Simulation summary

At the r²SCAN+rVV10 level, a surface F atom (bonded to Al; 0.1 Å below the adsorbate-free surface's top heavy atom; one of 4 alike) beside intact adsorbed acetic acid on F-covered AlN(0001) (3 F per 4 topmost Al) (adsorption density 1.00 nm⁻²) (remark: the slab has an unscreened polarization field; a bond of the surface opens) shows a fluorine–aluminum bond length of 1.66 Å.